compound, symmetry, theory, result
Sc2GaAlC, P4/mmm, r2SCAN, unscreened plasma energy of free electrons 2.28 eV; lowest plasmon 14.77 eV; sunlight absorbed by an opaque piece 46 %; daylight through a 10 nm film 24 %; width of hyperbolic range 0.00 eV; mean interband ε2 from 800 to 2500 nm 33
GeIrSe, No. 14, r2SCAN, mean Bader basin volume (Ge) 14.9 Å³; mean Bader basin volume (Ir) 18.9 Å³; mean Bader basin volume (Se) 20.6 Å³
Tl3NpTe4, Cmmm, r2SCAN+rVV10, volume 34.3 Å³/atom
Y4As3Se, No. 139, r2SCAN, colour CIELAB (L*) 62; colour CIELAB (a*) -2; colour CIELAB (b*) -4; colour CIELAB (C*) 4
Mg4TaRh5, No. 123, r2SCAN, reflectance (450 nm) 49 %; reflectance (550 nm) 52 %; reflectance (633 nm) 54 %; reflectance (650 nm) 56 %
C7H7MgNO6, No. 15, r2SCAN+rVV10, shear modulus 20.2 GPa; Young's modulus 50.5 GPa; Poisson ratio 0.25; density 1.87 g/cm³; hydrostatic bulk modulus 22.6 GPa; universal anisotropy index 5.2
Rb2Ni3PdF12, R-3m, r2SCAN+U, energy above hull 56 meV/atom; density 4.16 g/cm³
Hf2TcIr, Fm-3m, r2SCAN, volume 17.1 Å³/atom
ZnFeSi2O6, No. 15, r2SCAN+U, electron mass (at 11° from the normal to the ab plane) 0.43 m_e; electron mass (along b) 0.48 m_e; electron mass (at 11° from a) 0.52 m_e
MnGe3I8, R-3m, r2SCAN+U+rVV10, mean field temperature 2.8 K; Curie Weiss temperature -8.2 K
Ca3Au2Pb, P4/mmm, r2SCAN, formation energy -0.78 eV/atom
RbFeIrO6, No. 5, r2SCAN+U, hole mass (normal to the bc plane) 1.9 m_e; hole mass (along b) 7.9 m_e; hole mass (along c) 14 m_e